Q: What does HSE06 give for a Be_i-Fe_Ga pair in GaN (gallium mononitride) (charge +1, spin 2, about Cs symmetry, nucleus: Ga with 4 N at 1.92 to 1.96 Å, 3.23 Å from the atom with the most spin) (remark: the isotropic part lacks core polarization)?
A: The principal ⁶⁹Ga hyperfine value (smallest in size) is 11.0 MHz, the principal ⁶⁹Ga hyperfine value (middle in size) is 11.6 MHz and the principal ⁶⁹Ga hyperfine value (largest in size) is 14.6 MHz.

Q: What does HSE06 give for a Pt_Ga center in GaAs (gallium monoarsenide) (charge 0, spin 3/2, about Td symmetry, nucleus: Ga with 4 As at 2.45 to 2.46 Å, 6.92 Å from the atom with the most spin, mean of 12 alike) (remark: the ground state is unsure; the isotropic part lacks core polarization)?
A: The principal ⁶⁹Ga hyperfine value (smallest in size) is 1.09 MHz, the principal ⁶⁹Ga hyperfine value (middle in size) is 1.09 MHz and the principal ⁶⁹Ga hyperfine value (largest in size) is 1.62 MHz.

Task: estimate the HSE06 result for a Nb_Ga center in monoclinic gallium sesquioxide (charge +1, spin 1/2, on the Ga site with 6 O at a mean 2.00 Å, about Cs symmetry, nucleus: Ga with 4 O at 1.82 to 1.88 Å, 3.49 Å from the atom with the most spin, mean of 2 alike) (remark: rough, as it's sensitive to the k-mesh; the isotropic part lacks core polarization).
Answer: principal ⁶⁹Ga hyperfine value (smallest in size) 12.6 MHz, principal ⁶⁹Ga hyperfine value (middle in size) 12.7 MHz and principal ⁶⁹Ga hyperfine value (largest in size) 14.8 MHz

Task: estimate the HSE06 result for a Ga_Al-Ca_Al pair in AlN (aluminium nitride) (charge +1, spin 1, about C1 symmetry, nucleus: Ga with 4 N at 1.92 to 1.95 Å, part of the defect, 1.95 Å from the atom with the most spin) (remark: the isotropic part lacks core polarization).
Answer: principal ⁶⁹Ga hyperfine value (smallest in size) -42.3 MHz, principal ⁶⁹Ga hyperfine value (middle in size) -44.9 MHz and principal ⁶⁹Ga hyperfine value (largest in size) -45.1 MHz